{"formula": "Hf3Te2", "sg": "I4/mmm", "case": "Ta atom occupying a Hf lattice site (13-fold site), on 1 of 15 sublattice sites", "xc": "MS-B86bl", "density of states within about 0.4 eV of the Fermi energy [states/eV per atom]": 0.552}
{"formula": "CeRh2Sn2", "sg": "P4/nmm", "case": "(100) surface, 4.4 Å film", "xc": "mBEEF", "remark": "doubtful", "work function [eV]": 4.0}
{"formula": "hexagonal gallium(III) sulfide", "case": "Li atom occupying a Ga lattice site (site 1 of 2), on 1 of 12 sublattice sites", "xc": "AK13", "theoretical maximum gap around the Fermi energy [eV]": 2.517, "theoretical HOMO-LUMO gap [eV]": 2.517, "experimental value": "undoped Ga2S3 (Cc): band gap = 2.8 eV"}
{"formula": "TaRhP", "sg": "Pnma", "case": "As atom occupying a P lattice site, on 1 of 8 sublattice sites", "xc": "OFR2", "remark": "doubtful: it includes the strain energy of another functional's geometry", "substitution energy E_sub [eV]": 0.9}
{"formula": "Co2FeSi", "sg": "Fm-3m", "case": "Rh atom occupying a Co lattice site, on 1 of 16 sublattice sites", "xc": "LDA", "density of states within about 0.4 eV of the Fermi energy [states/eV per atom]": 1.222, "spin polarization P close to the Fermi level [%]": -64.18, "total magnetization of the cell [μ_B]": 37.93, "largest single-site spin moment (m_max) [μ_B]": 2.521}
{"formula": "Nb3Cr", "sg": "Fm-3m", "case": "(110) surface plane, slab thickness = 4.5 Å", "xc": "r2SCAN", "surface energy per unit area [J m-2]": 2.3}
{"formula": "MnCoNiSe3", "sg": "P2_1/m", "case": "nanosheet, 1-layer", "xc": "r2SCAN", "remark": "doubtful", "net magnetic moment μ [μB per atom]": 0.7}
{"formula": "Hf4Pt2NiPdGe4", "sg": "Cm", "xc": "r2SCAN", "directional harmonic mean hole mass ⟨1/m_h*⟩⁻¹ [m0]": 0.401, "energy of mixing ΔE_mix (reference states: Hf2PtNiGe2 and Hf2PtPdGe2, both in space group R3m) [meV per atom]": 1.801}